DFT results

- scandium indium nitride (Sc₂InN₃) (space group Pmmm, no. 47), indium-site zinc, 1 out of 4: optB86b-vdW (remark: doubtful: it includes the strain energy of another functional's geometry) substitution energy E_sub 0.80 eV
- cadmium silicon diphosphide chalcopyrite, cadmium-site platinum, 1 out of 10: SCAN+rVV10 (remark: doubtful: it includes the strain energy of another functional's geometry) substitution energy E_sub 0.28 eV
- Cr2GaC MAX phase (space group P63/mmc), Li substituting for Ga, 1 in 8: r2SCAN substitution energy E_sub 0.42 eV
- manganese aluminum (space group Pm-3m, no. 221), aluminum-site rhenium, 1 out of 16: r2SCAN+rVV10 substitution energy E_sub 0.65 eV